DFT results

When a Si atom (in a molecule with no bond to the surface; bonded to 4 O) of intact adsorbed Si(OEt)4 on α-cristobalite SiO2(101) surface with 2.4 OSi(CH3)3 and 2.4 OH groups per nm² (coverage 0.61 × 10¹⁴ cm⁻²) is calculated with r2SCAN ΔSCF on r2SCAN+rVV10 geometries (remark: its lab check passed, but had no case like this; one of several forms of this termination), the Si 2p3/2 binding energy (referenced to the vacuum level of the adsorbate-free surface, calibrated to one measured line) is 107.29 eV, the Si 2p3/2 CLS relative to the substrate component is -0.55 eV, the initial-state Si 2p3/2 chemical shift referenced to the substrate signal is -0.53 eV and the relaxation contribution to the Si 2p3/2 chemical shift with respect to the substrate peak is -0.02 eV. We ran RPBE ΔSCF on r2SCAN+rVV10 geometries on a Si atom (in SiH; bonded to H, and to 4 Ta of the surface) of the adsorbed product of the step SiH3* → SiH2* + H* (earlier: SiH4 dissociates at its bond to H) on pristine tantalum (110) substrate (coverage 0.81 × 10¹⁴ cm⁻²) (remark: its lab check passed, but had no case like this; the product may have lower forms) and found that its EB(Si 2p3/2) (EF = 0, calibrated to one experimental line) is 98.86 eV. We ran RPBE ΔSCF on r2SCAN+rVV10 geometries on a Si atom (in SiH; bonded to H, and to N and 2 Ta of the surface) of reacted SiH3 (split into SiH (on N and Ta) and 2 × H (on Ta)) on structurally distorted (100)-oriented cubic TaN with a bare surface (coverage 0.65 × 10¹⁴ cm⁻²) (remark: its lab check passed, but had no case like this; the thin slab distorts; the surface is metastable, as it has a lower form; the slab is probably too thin, so it may be 0.4 eV off; other products may be lower) and found that its EB(Si 2p3/2) (EF = 0, calibrated to one experimental line) is 99.67 eV. We ran HSE06 ΔSCF on r2SCAN+rVV10 geometries on a surface Si atom (bonded to 3 N; 0.2 Å below the adsorbate-free surface's top heavy atom; Si-N 1.64 to 1.68 Å) beside reacted SiCl4 (split into Cl2Si (on N) and 2 × Cl (on Si)) on bare β-Si3N4(10-10) (coverage 0.76 per nm²) (remark: its lab check passed, but had no case like this; other products may be lower) and found that its Si 2p3/2 binding energy (referenced to the vacuum level of the adsorbate-free surface, calibrated to one measured line) is 108.25 eV and its Si 2p3/2 CLS relative to the substrate component is 0.81 eV. When a Si atom (bonded to 2 N and 2 C) of intact adsorbed SiMe2(NMe2)2 on bare Pt(111) (coverage 0.94 per nm²) is calculated with r2SCAN ΔSCF on r2SCAN+rVV10 geometries (remark: its lab check passed, but had no case like this), the EB(Si 2p3/2) (EF = 0, calibrated to one experimental line) is 101.60 eV. When a Si atom (bonded to O and 3 C) of intact adsorbed SiMe3(OH) on pristine iridium (111) substrate (coverage 0.98 × 10¹⁴ cm⁻²) is calculated with RPBE ΔSCF on r2SCAN+rVV10 geometries (remark: its lab check passed, but had no case like this), the EB(Si 2p3/2) (EF = 0, calibrated to one experimental line) is 100.92 eV. When a Si atom (in C4H12NSi; bonded to 2 H and N, and to O of the surface) of the adsorbed product of the step O-H* + SiH2(NEt2)2 → O-SiH2(NEt2)* + HNEt2 on hydroxylated anatase TiO2(001) surface (4.7 terminal OH/nm²) (coverage 0.78 × 10¹⁴ cm⁻²) is calculated with HSE06 ΔSCF on r2SCAN+rVV10 geometries (remark: its lab check passed, but had no case like this; the real surface's full reconstruction is left out; the product may have lower forms), the Si 2p3/2 binding energy (referenced to the vacuum level of the adsorbate-free surface, calibrated to one measured line) is 106.37 eV. When a surface Si atom (bonded to 3 C, and to C of the adsorbate; level with the adsorbate-free surface's top heavy atom) beside intact adsorbed pyridine on bare 4H-SiC(11-20) (coverage 0.93 per nm²) is calculated with HSE06 ΔSCF on r2SCAN+rVV10 geometries, the Si 2p3/2 binding energy (referenced to the vacuum level of the adsorbate-free surface, calibrated to one measured line) is 105.16 eV and the Si 2p3/2 CLS relative to the substrate component is -0.40 eV. When a Si atom (bonded to N and 3 C; Si-N 1.72 Å, Si-C 1.85 to 1.93 Å) of intact adsorbed SiMe3(NHSiMe3) on pristine (001) facet of m-HfO2 (coverage 0.95 × 10¹⁴ cm⁻²) is calculated with r2SCAN ΔSCF on r2SCAN+rVV10 geometries (remark: its lab check passed, but had no case like this; the surface is metastable, as it has a lower form; at best metastable, as a reacted form is lower; a bond of the surface opens), the Si 2p3/2 binding energy (referenced to the vacuum level of the adsorbate-free surface, calibrated to one measured line) is 106.27 eV. We ran r2SCAN ΔSCF on r2SCAN+rVV10 geometries on a surface Si atom (bonded to O, Si and Ge, and to O of the adsorbate; 1.4 Å below the adsorbate-free surface's top heavy atom) beside reacted RuO4 (split into O2Ru (on Ge and Si), O (on Si) and O (on Ge and Si)) on Si0.5Ge0.5(100), with OH on each dimer's Si and H on its Ge, on alternate sides of the row (coverage 0.82 per nm²) (remark: its lab check passed, but had no case like this; one random arrangement of the alloy; other products may be lower) and found that its Si 2p3/2 binding energy (referenced to the vacuum level of the adsorbate-free surface, calibrated to one measured line) is 104.90 eV, its Si 2p3/2 CLS relative to the substrate component is 1.26 eV, its initial-state Si 2p3/2 chemical shift referenced to the substrate signal is 0.46 eV and its relaxation contribution to the Si 2p3/2 chemical shift with respect to the substrate peak is 0.80 eV. We ran RPBE ΔSCF on r2SCAN+rVV10 geometries on a surface Si atom (bonded to 2 Si and 4 Ti, and to S of the adsorbate; level with the adsorbate-free surface's top heavy atom) beside intact adsorbed SO2 on clean C54 TiSi2(001) surface (coverage 0.64 × 10¹⁴ cm⁻²) (remark: its lab check passed, but had no case like this; the thin slab distorts; the surface is metastable, as it has a lower form; at best metastable, as a reacted form is lower) and found that its EB(Si 2p3/2) (EF = 0, calibrated to one experimental line) is 99.46 eV and its Si 2p3/2 CLS relative to the substrate component is 0.38 eV. We ran PBEsol ΔSCF on r2SCAN+rVV10 geometries on a Si atom (bonded to N and 3 C) of intact adsorbed trimethyl(pyrrolidino)silane on pristine copper (111) substrate (coverage 0.67 × 10¹⁴ cm⁻²) (remark: its lab check passed, but had no case like this) and found that its EB(Si 2p3/2) (EF = 0, calibrated to one experimental line) is 100.69 eV.